Simulation summary

tetragonal Cu3SiTe4 (space group I-42m), V_Si^0 defect, 32-atom simulation cell, with respect to the elemental phases
functional: PET-OMAD-S (machine-learned potential)
formation energy: 1.69 eV